Computed values

According to PBE+D3, a sheet of InTe has a CBM depth below vacuum of 3.87 eV.
According to rev-vdW-DF2, a sheet of PbBr2 (two layers, turned 180°, Br over Pb) has a CBM depth below vacuum of 4.46 eV.
According to PBE+D3(BJ), a sheet of BiSbSe2Te (two layers, parallel, Se over Sb) has a CBM depth below vacuum of 4.65 eV.
According to r²SCAN+rVV10, a free-standing 2D crystal of S1 Se1 W1 (bilayer, 180° twist, S above a hollow site) (remark: doubtful) has a CBM depth below vacuum of 3.35 eV.
At the PBE+D3 level, a sheet of InSe (two layers, parallel, Se over a hollow) shows a CBM depth below vacuum of 4.62 eV.
At the HSE06@PBE level, a free-standing 2D crystal of Al1 Cd1 In1 S4 (bilayer, parallel stacking, S above subsurface S) (remark: doubtful) shows a CBM depth below vacuum of 3.90 eV.
At the r²SCAN+D4 level, a free-standing 2D crystal of Bi1 S1 Sb1 Te2 (180°-twisted bilayer, Te-on-Te stacking) (remark: doubtful) shows a CBM depth below vacuum of 4.20 eV.
At the vdW-DF-cx level, a sheet of GaSe (two layers, parallel, Se over Se) shows a CBM depth below vacuum of 3.87 eV.